{"formula": "triclinic HfScAu8Zn2", "sg": "P-1", "case": "at a pressure of 4.5 GPa", "xc": "HSE12s", "density of states within about 0.4 eV of the Fermi level [states/eV per atom]": 0.281}